cubic zinc sulfide, copper incorporated on the zinc sublattice, M_tot = 1 μ_B at q = 0, M_tot = 0 μ_B at q = -1; DFT (r2SCAN) (remark: such barriers missed their lab check, and real ones can be far lower); Marcus capture barrier (hole capture at charge -1) 0.34 eV
hafnium carbide (Fm-3m, No. 225), chromium diffusing interstitially; RPBE on r2SCAN geometries (remark: not checked against measurements); migration barrier (in all three dimensions) 1.36 eV; solution energy at the highest saddle (against bulk Cr) 8.05 eV